{"formula": "Y11N13", "sg": "P4/mmm, tetragonal", "xc": "r2SCAN", "calculated smallest direct band-gap energy Eg,dir [eV]": 0.59}
{"formula": "NaMnW2O8", "sg": "P-1, triclinic", "xc": "HSE06", "calculated smallest direct band-gap energy Eg,dir [eV]": 3.07}
{"formula": "Li2Mg27Zn8Hf2O40", "sg": "P1, triclinic", "xc": "HSE06", "calculated smallest direct band-gap energy Eg,dir [eV]": 4.55, "calculated band gap with SOC [eV]": 4.36}
{"formula": "Ag2BeSiS4", "sg": "I-4, tetragonal", "xc": "HSE06", "calculated smallest direct band-gap energy Eg,dir [eV]": 3.52}
{"formula": "Cu3Ga3Si5P8S4", "sg": "C2", "xc": "HSE06", "calculated smallest direct band-gap energy Eg,dir [eV]": 2.03, "density ρ [g/cm^3]": 3.50, "energy above the convex hull of competing phases [meV per atom]": 15}
{"formula": "Fr2Si4O9", "sg": "P63/m", "xc": "HSEsol", "calculated smallest direct band-gap energy Eg,dir [eV]": 6.88, "density ρ [g/cm^3]": 5.85, "energy above the convex hull of competing phases [meV per atom]": 26}
{"formula": "Cs7Ga9S16", "sg": "P2", "xc": "HSE06", "calculated smallest direct band-gap energy Eg,dir [eV]": 3.66, "calculated band gap with SOC [eV]": 3.53}
{"formula": "CrTi4O11", "sg": "P21/m", "xc": "HSE06", "calculated smallest direct band-gap energy Eg,dir [eV]": 2.76}
{"formula": "Ni5O6", "sg": "C2/m", "xc": "HSE06", "calculated smallest direct band-gap energy Eg,dir [eV]": 2.20, "density ρ [g/cm^3]": 6.15, "energy above the convex hull of competing phases [meV per atom]": 76}
{"formula": "BaHg3ZnTe5", "sg": "P2_12_12_1, orthorhombic", "xc": "HSE06", "calculated smallest direct band-gap energy Eg,dir [eV]": 0.85}
{"formula": "Ag2BiF5", "sg": "Pnma, orthorhombic", "xc": "HSE06", "calculated smallest direct band-gap energy Eg,dir [eV]": 4.47, "calculated band gap with SOC [eV]": 4.17, "density ρ [g/cm^3]": 6.63, "energy above the convex hull of competing phases [meV per atom]": 5}
{"formula": "mercury pyroantimonate", "sg": "Fd-3m, cubic", "xc": "SCAN", "calculated smallest direct band-gap energy Eg,dir [eV]": 0.63}
{"formula": "Cu2Si2O5", "sg": "C2", "xc": "r2SCAN", "calculated smallest direct band-gap energy Eg,dir [eV]": 2.18}
{"formula": "NaLi2TlP2O7", "sg": "C222_1, orthorhombic", "xc": "HSE06", "calculated smallest direct band-gap energy Eg,dir [eV]": 5.92}
{"formula": "Ba2(SO4)2·H2O", "sg": "P31", "xc": "HSE06", "calculated smallest direct band-gap energy Eg,dir [eV]": 7.40}
{"formula": "CaGeN2", "sg": "P3m1", "xc": "HSE06", "calculated smallest direct band-gap energy Eg,dir [eV]": 1.05, "calculated band gap with SOC [eV]": 1.05, "density ρ [g/cm^3]": 4.42, "energy above the convex hull of competing phases [meV per atom]": 381}